Relaxed structures from a DFT study of a free-standing (100) film of 6 cation layers cut from antipolar orthorhombic (Pbca) Hf0.5Zr0.5O2; indexed on a 10.0 × 5.2 × 5.1 Å cell, Hf and Zr in alternate planes, with 2 HCl taken up on each face per 27 Å² cell

They can include metastable forms, forms that only their symmetry keeps from distorting, and reference structures, such as a clean host or a free molecule. Many lattices were held, and may come from another functional. Learned potentials proposed many of the starting structures, and made any amorphous part.

A film (4 Cl, 4 H, 6 Hf, 24 O and 6 Zr atoms), relaxed in r2SCAN+rVV10:
44
Lattice="5.0634 0 0 0 5.2385 0 0 0 31" pbc="T T F"
Cl 4.188 2.341 7.001
Cl 1.663 0.366 7.073
H 1.536 2.939 7.672
H 4.091 4.962 7.685
O 1.718 3.15 8.6
O 4.271 4.746 8.612
Zr 3.758 2.786 9.329
Hf 1.218 5.068 9.363
O 2.528 1.22 10.264
O 0.014 1.401 10.265
O 5.063 3.897 10.724
O 2.518 3.958 10.724
Hf 1.284 2.445 11.642
Zr 3.812 0.171 11.652
O 0.657 0.675 12.601
O 3.174 1.988 12.576
O 0.649 3.294 13.386
O 3.168 4.607 13.414
Zr 3.806 2.794 14.34
Hf 1.276 5.056 14.348
O 5.047 1.246 15.273
O 2.498 1.366 15.27
O 2.521 3.865 15.729
O 0.008 3.985 15.731
Zr 3.762 0.174 16.661
Hf 1.229 2.436 16.654
O 1.855 0.674 17.615
O 4.399 1.988 17.587
O 1.847 3.294 18.401
O 4.393 4.607 18.427
Zr 3.757 2.79 19.35
Hf 1.22 5.064 19.359
O 2.506 1.277 20.277
O 5.051 1.338 20.277
O 5.04 3.839 20.737
O 2.49 4.019 20.736
Hf 1.287 2.448 21.639
Zr 3.81 0.166 21.672
O 0.786 0.531 22.402
O 3.298 2.126 22.389
H 0.968 0.318 23.329
H 3.477 2.342 23.316
Cl 0.843 2.985 23.929
Cl 3.381 4.958 23.999
